Computed values

r²SCAN+rVV10 gives Ba2N2S in C2/c an effective hole mass along a direction tilted 8° from the c axis of 1.9 mₑ, a b-axis hole effective mass of 2.0 mₑ and a hole effective mass mh* at 8° from the (100) normal of 13 mₑ.
r²SCAN+rVV10 predicts that BaMgGeS4 in P21/m has a b-axis hole effective mass of 0.45 mₑ, a hole effective mass mh* at 7° from [100] of 9.5 mₑ and a hole eff. mass (7° from ab-plane normal) of 28 mₑ.
r²SCAN gives ZnIrNbO6 in P42nm a hole effective mass in the ab plane of 7.3 mₑ and a mh* along c of 1.3 mₑ.
r²SCAN gives RbLuZnO3 in Cmcm a b-axis hole effective mass of 4.6 mₑ, a m*h,a of 5.0 mₑ and a mh* along c of 7.0 mₑ.
r²SCAN+rVV10 gives NaAgOsBr6 in P-31c a hole effective mass in the ab plane of 3.6 mₑ and a mh* along c of 14 mₑ.
r²SCAN predicts that K4WO5 in P-1 has a hole effective mass mh* at 2° from [100] of 43 mₑ.
r²SCAN+rVV10 predicts that Tl3La2ScS6 in C2/m has a hole eff. mass (2° from ab-plane normal) of 0.24 mₑ, a hole effective mass mh* at 2° from [100] of 0.61 mₑ and a b-axis hole effective mass of 0.64 mₑ.
r²SCAN+rVV10 gives C9H11NOS in P-1 a hole mass along an axis tilted 20° from [011] of 3.7 mₑ, a hole mass along an axis tilted 12° from [01−1] of 9.1 mₑ and a hole effective mass mh* at 8° from the (100) normal of 15 mₑ.